N(CH$_3$)$_2$ adsorbed on Al/Co-terminated CoAl(110), 0.91 nm² cell by optB88-vdW//rev-vdW-DF2 (remark: not checked against measurements; the surface itself rearranges; at best metastable in rev-vdW-DF2; a forced packing, past saturation) => average formation energy ΔE$_{form}$ per adsorbed species at 8.8 adsorbates/nm², with gaseous CH$_4$, NH$_3$ and H$_2$ as references 3.70 eV
adlayer of ScCp on Sc/Si-terminated ScSi(010) (axes c < a < b), 1.16 nm² cell by r2SCAN+rVV10//rev-vdW-DF2 (remark: not checked against measurements) => integral formation energy per adsorbate at 0.9 nm⁻², Sc(s)/CH$_4$(g)/H$_2$(g) references 5.07 eV
adsorbed NH$_2$ on the (10$\bar{1}$5) surface of ruthenium, 1.35 nm² cell by RPBE//rev-vdW-DF2 (remark: at best metastable in rev-vdW-DF2; a forced packing, past saturation) => E$_{form}$ per adsorbate (mean, 17.7 nm⁻², reference states NH$_3$(g), H$_2$(g)) 0.98 eV
adsorption layer of SiH on the (210) facet of TiSi (silicon termination, cell edges b < c < a), 0.97 nm² cell by r2SCAN+rVV10//rev-vdW-DF2 (remark: not checked against measurements; at best metastable in rev-vdW-DF2) => E$_{form}$ per adsorbate (mean, 16.4 nm⁻², reference states SiH$_4$(g), H$_2$(g)) 0.03 eV
adsorbed layer of C atoms on Mo(111), 1.2 nm² cell by r2SCAN+rVV10//rev-vdW-DF2 (remark: lies above a mixture of thinner and denser layers in rev-vdW-DF2) => E$_{form}$ per adsorbate (mean, 3.3 nm⁻², reference states CH$_4$(g), H$_2$(g)) 1.26 eV
Si-terminated hexagonal MoSi$_2$(10$\bar{1}$1) with an adsorbed layer of OH, 1.07 nm² cell by optB88-vdW//rev-vdW-DF2 (remark: not checked against measurements; lies above a mixture of thinner and denser layers in rev-vdW-DF2) => E$_{form}$ per adsorbate (mean, 5.6 nm⁻², reference states H$_2$O(g), H$_2$(g)) -1.11 eV
Co/Si-terminated CoSi$_2$(110) with an adlayer of P atoms, 1.21 nm² cell by RPBE//rev-vdW-DF2 (remark: not checked against measurements; the surface itself rearranges) => E$_{form}$ per adsorbate (mean, 16.5 nm⁻², reference states PH$_3$(g), H$_2$(g)) -0.04 eV
NH$_2$ adlayer/ε-TaN(10$\bar{1}$1) (N-terminated), 1.12 nm² cell by RPBE//rev-vdW-DF2 (remark: not checked against measurements; lies above a mixture of thinner and denser layers in rev-vdW-DF2) => E$_{form}$ per adsorbate (mean, 5.4 nm⁻², reference states NH$_3$(g), H$_2$(g)) -1.04 eV